First-principles data

When SbP3O9 in Cc, No. 9 is calculated with DFT (r2SCAN), the C46 is 10.5 GPa.
We ran r2SCAN and HSE06 on Sr2GdCu2GaO7 in Ima2, No. 46 and found that its C11 is 187 GPa, its C12 is 78.1 GPa, its C13 is 72.0 GPa, its C22 is 233 GPa, its C23 is 87.3 GPa and its C33 is 258 GPa.
We ran DFT (r2SCAN) on MgCd2S3 in Imm2, No. 44 and found that its C44 is 27.3 GPa, its C55 is 27.4 GPa and its C66 is 10.1 GPa.
When BaNiFeF7 in Cc, No. 9 is calculated with r2SCAN+U and HSE06, the C44 is 44.4 GPa, the C55 is 31.6 GPa, the C66 is 27.2 GPa, the C15 is 2.1 GPa, the C25 is -0.2 GPa and the C35 is 3.7 GPa.